DFT results

Y2MgCa (space group P4mm) was studied in optB86b-vdW, where its density of states within about 0.4 eV of the Fermi level equals 1.346 states/eV per atom. Within r2SCAN, a neutral Zn vacancy (site 3 of 3) in Y2AgZn4Al3 (space group P-4m2) (30-atom cell) is found to have a density of states within about 0.4 eV of the Fermi level of 0.427 states/eV per atom. CrScO4 (space group I4_1/amd) was studied in LDA, where its density of states within about 0.4 eV of the Fermi level equals 0.401 states/eV per atom, its spin polarisation near the Fermi level equals 88.25 % and its largest spin moment on one atom equals 0.932 μB. Within LDA, CrVCaB6 (space group Imm2) is found to have a density of states within about 0.4 eV of the Fermi level of 0.381 states/eV per atom. Within r2SCAN, a neutral vacant niobium site (site 1 of 2) in MoWNb2Se8 (space group P1) (24-atom supercell) (remark: doubtful: the cells may differ in a second way, such as a distortion that only some of them made, so their differences needn't come from the stated change) is found to have a density of states within about 0.4 eV of the Fermi level of 0.397 states/eV per atom. A substitutional chlorine impurity at the bromine site in AuSe6Br2 (space group P-1) (1 of 6 replaced) was studied in rVV10 (remark: doubtful: the average over energy may be far from the value at the Fermi level itself, and can even change the other way), where its density of states within about 0.4 eV of the Fermi level equals 0.328 states/eV per atom. Within PBEsol, a substitutional indium impurity at the palladium site (next to 4 Cu, 7 Pd and 3 Ti) in Cu4Pd7Ti (space group P-3m1) (3.57% In-doped) is found to have a density of states within about 0.4 eV of the Fermi level of 0.637 states/eV per atom. A neutral Mo vacancy (site 3 of 4) in W11Mo5 (space group Pm) (32-atom cell) was studied in PBEsol, where its density of states within about 0.4 eV of the Fermi level equals 0.512 states/eV per atom. titanium(III) sulfide (Ti2S3) (space group P-31c) was studied in GFN1-xTB (tight binding), where its density of states within about 0.4 eV of the Fermi level equals 2.430 states/eV per atom. Within r2SCAN+rVV10, Au substituting for Ni in HfCoNiSi3 (space group R3m) (1 in 4) is found to have a density of states within about 0.4 eV of the Fermi level of 0.356 states/eV per atom. Neutral antisite platinum on the scandium sublattice in Pt5ScP (space group P4/mmm) (28-atom supercell) was studied in HSE06, where its density of states within about 0.4 eV of the Fermi level equals 0.306 states/eV per atom. Within HSE06, a neutral vacant silver site in AlAg2Pd2 (space group I4/mmm) (25-atom supercell) is found to have a density of states within about 0.4 eV of the Fermi level of 0.207 states/eV per atom.